Simulation summary

## Zn-substituted SiGe (F-43m, 3.12% Zn occupancy on the Ge site, 7.3×10²⁰ cm⁻³), long-range-ordered alloy, regularly spaced neutral dopants, constrained to the pristine r2SCAN cell, no SO coupling
LAK on r2SCAN geometries results
remark: not checked against measurements; the band is ill-defined at some k-points; the Fermi level is uncertain
E_VBM − EF: 0.391 eV
CBM position above EF: 1.323 eV

## γ-InSe (R3m) with As on 3.12% of the Se sites (5.3×10²⁰ cm⁻³), bulk layered crystal, periodic array of neutral dopants, site beside 3 In (in its layer's lower half, along z), at the undoped r2SCAN+rVV10 lattice, site symmetry 3m, no spin-orbit coupling
HSE06 on r2SCAN+rVV10 geometries results
remark: not checked against measurements; another form is close in energy, and other methods may prefer it
E_VBM − EF: 0.282 eV
CBM position above EF: 1.252 eV